Simulation summary

1. OH-terminated amorphous HfO₂ (6.7 OH nm⁻²), reaction O-H* + MoO2Cl2 → O-MoO2Cl* + HCl at a full inhibitor layer of bis(dimethylamino)dimethylsilane (bound by SiMe2(NMe2)2 + H* → SiC4H12N* + C2H7N; 1.7 per nm²), less one molecule per cell,, cell footprint 1.19 nm²: r2SCAN+rVV10 (remark: not checked against measurements; a lower path may exist; from a constrained structure, not a true saddle; includes a rearrangement of the surface; one patch of a glass that a learned potential made; the top may be a constrained point on the way into the layer) transition-state energy (relative to the separated reactants) -0.74 eV, shift of the transition-state energy by the inhibitor (inhibited less uninhibited surface, each at its best site) 0.37 eV